Ti8CN7 (Fm-3m, no. 225), dilute Si dopant by r²SCAN (remark: it replaces Ti; with a chemical potential of -2.24 eV for the replaced atom) => heat of solution ΔH_sol from the pure element 1.73 eV
Ti2AlC MAX phase (P63/mmc, no. 194), dilute Se dopant by r²SCAN (remark: it replaces Al; with a chemical potential of -0.83 eV for the replaced atom) => heat of solution ΔH_sol from the pure element -1.77 eV
SrPtIn (Pnma, no. 62), dilute Al dopant by r²SCAN (remark: it replaces In; with a chemical potential of -0.7 eV for the replaced atom) => heat of solution ΔH_sol from the pure element -0.71 eV
TiAl3 (I4/mmm), dilute Rh solute by r²SCAN (remark: it replaces Ti; with a chemical potential of -1.75 eV for the replaced atom) => heat of solution ΔH_sol from the pure element -1.71 eV